Computed values

In the lab, Mn5Al8 (R3m) shows a formation enthalpy of -40.8 kcal/mol (298 K). According to BEEF-vdW, gamma2-Mn5Al8 in #160 (remark: doubtful: it includes the strain energy of another functional's geometry) has a heat of formation of -0.2 eV atom⁻¹.
At the RPA@r²SCAN level, Zn2HfSiO6 in #146 shows a heat of formation of -2.6 eV atom⁻¹.
According to SevenNet-l3i5 (machine-learned potential), Ba2Cu4Zn5 in #12 has a heat of formation of -0.1 eV atom⁻¹.
According to r²SCAN+D3(BJ), Bi4As4Se8Te3S in #6 (remark: doubtful: it includes the strain energy of another functional's geometry) has a heat of formation of -0.2 eV atom⁻¹.